Computed values

Mo₂WS₃Se₃ in Cm, freestanding sheet, 2L by PBE+D3(BJ) (remark: doubtful) => valence band maximum below the vacuum level 4.87 eV
CoMoSi in F4̄3m, (110) face, 3.9-Å-thick slab by PBE => density of states N(E) averaged over approximately E_F ± 0.2 eV 1.130 states/eV per atom, maximum local spin moment 0.160 Bohr magnetons
WHfO₄ in Cmmm, (010) face, 13.9-Å-thick slab by PBE => WF 3.51 eV
CaF2-type Ga₂Pt, (110) face, 10.5-Å-thick slab by PBE => density of states N(E) averaged over approximately E_F ± 0.2 eV 0.397 states/eV per atom
CuAl2O4 in Fd-3m by WC => computed band gap 0.00 eV
2H-MoTe2 in P63/mmc, sheet, 3 layers by rev-vdW-DF2 => valence band maximum below the vacuum level 4.99 eV; vs measured: MoTe2 (P63/mmc): ionisation energy = 4.9 eV ((0001) face, photoemission)
Ni₂CoSi₆ in I4/mmm, (100) face, 3.8-Å-thick slab by PBE (remark: doubtful: it includes the strain energy of another functional's geometry) => E_surf 1.46 J m-2
Li2TaNbO6 in R3, neutral Li interstitial, 40-atom cell by r2SCAN (remark: doubtful) => total spin moment per cell 0.014 Bohr magnetons, maximum local spin moment 0.002 Bohr magnetons
MoHfN₂ in P6̄m2, (112̄0) face, 8.8-Å-thick slab by AM05 (remark: doubtful: it includes the strain energy of another functional's geometry) => E_surf 2.30 J m-2
SnGe2SeTe2 in P3m1, (11-20) surface, 6.3 Å film by PBE => valence band maximum below the vacuum level 4.51 eV
MoTiC in P3m1 by PBE => unit-cell parameter a 3.012 angstrom, unit-cell parameter c 4.819 angstrom, mass density 6.832 g/cm^3, average nearest-neighbour interatomic distance 2.117 angstrom, shortest interatomic distance 2.114 angstrom
GaAlSb2 in R3m by PBE => formation energy -0.16 eV per atom